Calculated properties

Hf6ON [R-3, rhombohedral] / DFT-r2SCAN / net magnetization 0.00 μB/atom